Simulation summary

AgAu2Sn (Pmm2), on the lattice of AgCu2Sn / DFT (PBEsol) / mean nearest-neighbour distance: 2.731 Å / mean distance between the gold site and the 12 closest atoms: 2.795 Å
Ta5HfN6 (#187) / PW91 / theoretical band gap: 0.00 eV
cuprite (Cu2O), (110) in-plane biaxial strain of +2.4%, no out-of-plane cell relaxation / hybrid DFT (HSE06) / theoretical minimum vertical band gap: 1.801 eV [experiment: unstrained Cu2O (cuprite, Pn-3m): band gap = 2.06 eV]
ordered Zr0.125Ti0.875Si (#38) / AM05 (remark: doubtful: it includes the strain energy of another functional's geometry) / heat of formation: -0.63 eV per atom
Ga6N5P (#156) / PET-OMat-S (machine-learned potential) / compression modulus: 135 GPa
Si8C5Ge3 (Pm), at 5 GPa / DFT (PBEsol) / atomic volume: 12.9 A^3/atom
SnZr2HfO8 (#25) / DFT (PBE) / calculated density: 7.221 g/cm^3 / mean nearest-neighbour distance: 2.063 Å / a: 3.608 Å / b: 3.616 Å / lattice constant c: 10.71 Å / mean distance between the tin site and the 4 closest atoms: 2.070 Å
ordered GeS0.25Se0.75 (#47) / DFT (PBE) / atomic volume: 22.1 A^3/atom
ordered W0.5Mo0.5O3, two-dimensional structure / DFT (r2SCAN) (remark: doubtful) / ionisation energy: 8.56 eV
Nb3TaTi2N6 (#8), +2.4% equibiaxial strain in (100) / DFT (PBE) (remark: doubtful: the average over energy may be far from the value at the Fermi level itself, and can even change the other way) / density of states within about 0.4 eV of the Fermi energy: 0.448 states/eV per atom
ZnFe6Si (#10), -0.8% [100] uniaxial strain / DFT (PBE) / density of states within about 0.2 eV of the Fermi energy: 0.633 states/eV per atom / degree of spin polarisation around E_F: -2.54 % / maximum atom-resolved spin moment: 2.473 μ_B / strain energy: 0.747 meV atom⁻¹ / uniaxial stress σ (positive in tension): -2.347 GPa
ordered Ge1.5Si1.5N4 (#5), -3% [001] uniaxial strain / DFT (PBEsol) / atomic volume: 10.4 A^3/atom